Simulation summary

## CrHfO5 [P21212, orthorhombic]
r²SCAN+rVV10 results
energy of formation: -2.61 eV per atom

## SiO2 (silicon(IV) oxide) [C2/m, monoclinic]
r²SCAN results
bulk modulus: 105 GPa
measured: SiO2 (amorphous, fused quartz): bulk modulus 36.5 GPa (approximate)